- (0 0 1)-oriented CaBi2 surface (Cmcm, no. 63), 6.8 Å thick layer: AM05 E_surf 0.69 J/m^2
- (0 0 1)-oriented rock-salt NaCl surface (Fm-3m, no. 225), 8.4 Å thick layer: CHGNet 0.3.0 (machine-learned potential) E_surf 0.12 J/m^2; vs experiment: surface energy 0.3 J/m² ((001) face, extrapolated to 0 K, cleavage or contact angle)
- (1 1 1)-oriented AuCu3-type LuGa3 surface, 4.8 Å thick layer: MACE-MPA-0 (machine-learned potential) E_surf 0.88 J/m^2
- (0001)-oriented hcp Li surface (P6_3/mmc, no. 194), 15.0 Å thick layer: GGA-PBEsol E_surf 0.52 J/m^2
- (11-20)-oriented ilmenite MgSnO3 surface, 8.0 Å thick layer: GGA-PBE E_surf 1.40 J/m^2
- (1 1 0)-oriented L10 FePd surface, 9.4 Å thick layer: RPBE (remark: doubtful: it includes the strain energy of another functional's geometry) E_surf 1.56 J/m^2
- (0 0 1)-oriented bcc Fe surface, 5.7 Å thick layer: GGA-PBEsol (remark: doubtful: it includes the strain energy of another functional's geometry) E_surf 3.30 J/m^2; vs experiment: Fe (bcc, Im-3m): mean surface energy 2.1 J/m²
- (1 1 0)-oriented AgCuNiSn surface (F-43m, no. 216), 4.4 Å thick layer: GGA-PBEsol E_surf 1.06 J/m^2
- (1 0 1)-oriented RhCo2Pt3 surface (P4/mmm, no. 123), 7.9 Å thick layer: PET-OMat-S (machine-learned potential) E_surf 2.15 J/m^2
- (1 1 0)-oriented CuAu-type NaBi surface, 12.2 Å thick layer: GGA-PBEsol (remark: doubtful: it includes the strain energy of another functional's geometry) E_surf 0.40 J/m^2
- HfMoN2 (P-6m2), (11-20) surface, 4.5 Å film: GGA-PBE (remark: doubtful: it includes the strain energy of another functional's geometry) E_surf 1.56 J/m^2
- (1 0 0)-oriented Ba4Sr surface (I4/m, no. 87), 5.4 Å thick layer: r²SCAN (remark: doubtful: it includes the strain energy of another functional's geometry) E_surf 0.35 J/m^2
- (0 0 1)-oriented orthorhombic BaGeO3 surface, 6.4 Å thick layer: GGA-PBEsol E_surf 0.38 J/m^2
- LiAlS2 (R3m), (11-20) surface, 3.8 Å film: PBE+D4 (remark: doubtful: it includes the strain energy of another functional's geometry) E_surf 0.28 J/m^2
- (10-10)-oriented Ta2NbN3 surface (P-62m, no. 189), 18.0 Å thick layer: GGA-PBEsol E_surf 3.52 J/m^2
- (10-11)-oriented Te-I surface, 14.8 Å thick layer: GGA-PBEsol E_surf 0.62 J/m^2
- (10-10)-oriented C14 HfAl2 surface (P6_3/mmc, no. 194), 13.5 Å thick layer: PET-MAD-S 1.6 (machine-learned potential) E_surf 1.88 J/m^2
- (1 0 0)-oriented SnPb2CGe2 surface (I-4m2, no. 119), 8.3 Å thick layer: rev-vdW-DF2 (remark: doubtful: it includes the strain energy of another functional's geometry) E_surf 0.62 J/m^2
- (10-10)-oriented hexagonal CdSe surface, 11.2 Å thick layer: RPBE (remark: doubtful: it includes the strain energy of another functional's geometry) E_surf 0.16 J/m^2
- Ge3C (P3m1), (11-20) surface, 3.6 Å film: PET-OMat-S (machine-learned potential) E_surf 0.30 J/m^2
- (11-20)-oriented MgZnO2 surface (R3m, no. 160), 9.8 Å thick layer: MACE-MPA-0 (machine-learned potential) E_surf 1.15 J/m^2
- (11-20)-oriented Al5P2As3 surface (R3m, no. 160), 8.0 Å thick layer: rSCAN (remark: doubtful: it includes the strain energy of another functional's geometry) E_surf 0.89 J/m^2
- (0 0 1)-oriented rock-salt AgCl surface (Fm-3m, no. 225), 10.9 Å thick layer: LDA (remark: doubtful: it includes the strain energy of another functional's geometry) E_surf 0.35 J/m^2
- (0 1 0)-oriented orthorhombic KCNS surface, 9.9 Å thick layer: MACE-MPA-0 (machine-learned potential) E_surf 0.20 J/m^2
- (1 1 0)-oriented zinc-blende GaN surface, 4.8 Å thick layer: LAK (remark: doubtful: it includes the strain energy of another functional's geometry) E_surf 2.01 J/m^2
- (1 1 0)-oriented chalcopyrite ZnSnAs2 surface, 8.3 Å thick layer: optB88-vdW E_surf 0.68 J/m^2
- (1 1 0)-oriented Ti2CN surface (P4/mmm, no. 123), 6.4 Å thick layer: GGA-PBE E_surf 1.46 J/m^2
- (0 0 1)-oriented WMo surface (Imma, no. 74), 17.8 Å thick layer: GGA-PBEsol E_surf 3.33 J/m^2
- (1 0 1)-oriented ThCr2Si2-type LaNi2As2 surface, 11.4 Å thick layer: GGA-PBEsol E_surf 1.17 J/m^2
- Ta6C2N (P312), (11-20) surface, 5.4 Å film: r²SCAN E_surf 3.63 J/m^2
- Zr2Al (I4/mcm), (101) surface, 12.7 Å film: PET-MAD-S 1.6 (machine-learned potential) E_surf 1.76 J/m^2
- (0 0 1)-oriented Ni2AuSn surface (Cmcm, no. 63), 4.3 Å thick layer: MACE-MPA-0 (machine-learned potential) E_surf 0.95 J/m^2